Calculated properties

sp²-bonded amorphous BN, reaction B-N + H2S → B-SH + H-N of one molecule with one B-N bond, one bond chosen as representative, 1.42 Å long, coordination 3 N at the attacked B and 3 B at the leaving N, angles to the bond at that N 102° and 115° by rev-vdW-DF2 on r2SCAN+rVV10 geometries (remark: not checked against measurements; the glass is a bond-switching model) => relative energy ΔE of the reactant complex (free gas + empty glass = 0) 0.05 eV
a-SnO2, reaction Sn-O + NH3 → Sn-NH2 + H-O of one molecule with one Sn-O bond, attack at the Sn of one SnO6 unit, 2.04 Å bond picked for low final-state energy, leaving O shared by 2 Sn with a bridging angle of 141° by rev-vdW-DF2 on r2SCAN+rVV10 geometries (remark: not checked against measurements; a learned potential made the glass; other bonds change too; the search is unsure in glasses with a metal) => relative energy ΔE of the reactant complex (free gas + empty glass = 0) 0.54 eV